Calculated properties

[LDA] rock-salt indium phosphide: Poisson's ratio (Hill average) = 0.343, longitudinal speed of sound in a polycrystal = 4.632 km/s, transverse speed of sound in a polycrystal = 2.263 km/s, elastic Debye temperature = 279.1 K; vs observed: InP (F-43m): transverse speed of sound 3.08 km/s; InP (zincblende, F-43m): Poisson's ratio 0.369 (300 K, stress and strain within {111} plane; derived from measured elastic constants, ultrasonic wave velocity), longitudinal speed of sound 5.13 km/s (300 K), Debye temperature 321 K (0 K)
[PBEsol] AsNO in I2_12_12_1: elastic Debye temperature = 342.1 K
[PBEsol] NaMgSb in F-43m: computed smallest direct gap = 1.092 eV
[PBEsol] Au-Ag-Sn compound Au2AgSn in I-4m2: phonon-limited resistivity at 300 K = 12.0 μΩ cm
[PBEsol] In2Ga3P5 in I-4m2: lowest optical phonon at the zone centre (negative if imaginary) = 57.30 cm⁻¹, mean lattice thermal conductivity at 300 K = 40.76 W/(m K), lattice thermal conductivity across the c axis at 300 K = 46.97 W/(m K), mean lattice thermal conductivity at 300 K with a single isotope of each element = 42.21 W/(m K)
[r2SCAN] palladium indium sulfide Pd3In2S2 in R-3m: density = 7.674 g/cm³, mean distance to the nearest neighbour = 2.486 Å, lattice constant a = 5.801 Å, lattice constant c = 13.66 Å, mean distance from the Pd site to its 2 nearest neighbours = 2.336 Å
[r2SCAN] PtCo2Pd in P4mm, on the lattice of FeCo2Pd (remark: doubtful: it relaxed to a cell whose proportions differ from the given one's by over 8%; without LO-TO splitting): top optical phonon = 303 cm-1
[HSE06+D3(BJ)] Pt2Sn2S4TeSe3 in Cm: computed band gap = 1.16 eV
[PBEsol] Co-Ni compound CoNi7 in Cmmm (remark: doubtful: it relaxed to a cell whose proportions differ from the given one's by over 8%): energy of formation = 0.00 eV/atom
[mTASK] Pt2TiSe4Te2 in P-3m1: density of states within about 0.2 eV of the Fermi level = 0.234 states/eV per atom, spin polarisation near the Fermi level = 75.12 %, largest spin moment on one atom = 0.293 μB
[HSE06] magnesium tin arsenide MgSnAs2 in Pna2_1: density = 4.388 g/cm³, mean distance to the nearest neighbour = 2.607 Å, lattice constant a = 7.371 Å, lattice constant b = 8.599 Å, lattice constant c = 6.995 Å, mean distance from the Sn site to its 4 nearest neighbours = 2.613 Å
[PBEsol] W-Ru-Ga compound WRu2Ga in P4/mmm: energy of formation = -0.20 eV/atom